Calculated properties

At the B2GP-PLYP-D3(BJ)//ωB97X-D3(BJ) level, gaseous NiF⁻ (triplet, anion of: nickel monofluoride) (remark: the singlet is spin-contaminated, so the true gap is probably about twice this; a ground state's spin is unsure) shows an E_el(S = 0) − E_el(S = 1) of -0.20 eV.